Simulation summary

Within rVV10, C6H2Cl2O4 (space group P21/c) is found to have an electron band mass of 3.19 m_e.